When NaCu2(SeO4)2(OH)2 (space group C2/m) is calculated with DFT (r2SCAN), the Pugh's ratio B/G is 1.94, the longitudinal elastic wave velocity (vl) is 4.48 km s⁻¹, the vt is 2.48 km s⁻¹, the mean sound speed is 2.76 km s⁻¹, the Debye temperature (ΘD) is 365 K and the minimum lattice thermal conductivity is 1.0 W m⁻¹ K⁻¹. We ran DFT (r2SCAN) on Li4Sc3TaS8 (space group R-3m) and found that its mean atomic volume is 17.4 Å^3/atom.